First-principles data

Formula  Symmetry  Functional  Result
Ta2Ni2Mg2O9  P-3c1  r2SCAN+U shifted to the HSE06 gap  refractive index at 589 nm (across c) 2.06; refractive index at 589 nm (along c) 2.01
CrSc2MnO6  P2_1/c  r2SCAN+U shifted to the HSE06 gap  refractive index at 589 nm (at 20° from c) 2.11; refractive index at 589 nm (at 13° from a) 2.30; refractive index at 589 nm (along b) 2.32
C20H14Br2O2  P-1  r2SCAN+rVV10 shifted to the HSE06 gap  refractive index at 589 nm (at 34° from b) 1.72; refractive index at 589 nm (at 4° from c) 1.94; refractive index at 589 nm (at 38° from a) 2.05
InBiLi4O6  C2  r2SCAN shifted to the HSE06 gap  refractive index at 589 nm (at 34° from c) 1.99; refractive index at 589 nm (along b) 2.01; refractive index at 589 nm (at 14° from a) 2.01